zinc blende gallium phosphide, complex formed by Ga-site Zn and Ga-site Cd, charge -1, spin 1/2, about Cs symmetry, nucleus: P with 3 Ga at 2.33 to 2.35 Å and 1 Cd at 2.51 Å, 4.07 Å from the atom with the most spin
functional: HSE
remark: the isotropic part lacks core polarization
³¹P A-tensor principal component of least magnitude: 8.08 MHz
median-magnitude eigenvalue of A(³¹P): 9.20 MHz
³¹P principal hyperfine coupling constant (largest in magnitude): 113 MHz